First-principles data

DFT (r2SCAN) gives the Ra$_{2}$CaSeO$_{6}$ (110) surface [Fm$\bar{3}$m] (8.8 Å film) an electron affinity of 3.0 eV.
DFT (PBEsol) gives SrCa$_{2}$LaRu [P4/mmm] a density of states within about 0.4 eV of the Fermi level of 0.890 states/eV per atom.
DFT (PBEsol) gives Co$_{5}$Pd [P4/mmm] a calculated band gap of 0.0 eV.
r2SCAN+D3(BJ) predicts that a sheet of ZrBrCl [R3m] (1 layer) (remark: doubtful) has an electron affinity of 3.1 eV.
hybrid DFT (HSE06) predicts that the CsZnInP$_{2}$ (100) surface [C2/m] (13.3 Å film) has a mean distance to the nearest neighbour of 2.716 Å, a distance between the film's outermost nuclei of 11.50 Å and a shortest distance between two atoms of 2.484 Å.
PET-OMat-S (machine-learned potential) predicts that the Mo$_{2}$Ru$_{5}$ (11$\bar{2}$0) surface [R$\bar{3}$m] (6.7 Å film) has a surface energy of 2.6 J/m².
DFT (r2SCAN) gives Y2Nb2C3 [C2/m] an energy of formation of -0.6 eV per atom.
SOGGA11 predicts that the Fe$_\text{In}$ defect in chalcopyrite CuInS$_{2}$ [I$\bar{4}$2d] (1 in 8) (remark: doubtful: it includes the strain energy of another functional's geometry) has a substitution energy of 0.6 eV.
PET-OMat-S (machine-learned potential) gives Co3Ni8 [C2/m] (remark: without LO-TO splitting) a top optical phonon of 275 cm⁻¹.
hybrid DFT (HSE06) gives Cd substituting for In in MgSc2In [Cmcm] (1 in 12) a density of states within about 0.4 eV of the Fermi level of 0.543 states/eV per atom.
optB86b-vdW gives Zn substituting for Mn in CrMnAs [P4/nmm] (1 in 8) a density of states within about 0.4 eV of the Fermi level of 0.879 states/eV per atom, a spin polarisation near the Fermi level of -1.06 %, a net spin moment of the cell of 1.745 μB and a largest spin moment on one atom of 2.751 μB.
MGGAC gives the neutral Al$_\text{i}$ defect in HfPdNiAl [P$\bar{3}$m1] (32-atom cell) a density of states within about 0.4 eV of the Fermi level of 0.479 states/eV per atom.
DFT (PBEsol) predicts that a neutral Pd vacancy in FeCoPdNi [P4mm] (32-atom cell, from the pure elements) has a defect formation energy of 1.6 eV.
hybrid DFT (HSE06) gives the neutral V$_\text{Ge}$ defect in Ag$_{3}$GeS$_{4}$ [I$\bar{4}$2m] (32-atom cell, from the pure elements) (remark: doubtful: it includes the strain energy of another functional's geometry) a defect formation energy of 5.9 eV.
r2SCAN+D3(BJ)-ATM predicts that the Hf$_\text{In}$ defect (site 2 of 2) in InVO$_{4}$-I (1 in 4) has a net spin moment of the cell of 1 μB and a largest spin moment on one atom of 0.373 μB.
hybrid DFT (HSE06) gives the CsHgFCl$_{2}$ (010) surface [P2$_{1}$/m] (4.5 Å film) (remark: doubtful: the cells may differ in a second way, such as a distortion that only some of them made, so their differences needn't come from the stated change) an ionization potential of 7.4 eV.